a free-standing (001) film of 6 cation layers cut from polar orthorhombic (Pca21) HfO2, polar axis c, 1×2 cell, with 2 × (OH⁻ added on the positive face and H⁺ added on the negative face), doped with 2 In for Hf and 1 O vacancy per 52 Å² cell, dopants in the outermost cation layer at the polarization's negative face / LDA on r2SCAN+rVV10 geometries (remark: not checked against measurements) / solution energy (taking up bixbyite In2O3 and giving off monoclinic HfO2) -0.374 eV per In